r2SCAN predicts that WCr$_7$Sr$_8$O$_{32}$ [P1, #1] has a volume of 14.5 Å³ per atom.
r2SCAN predicts that silver tellurite (Ag$_2$TeO$_3$) [P2$_1$/c, #14] has an energy of formation of -0.64 eV per atom.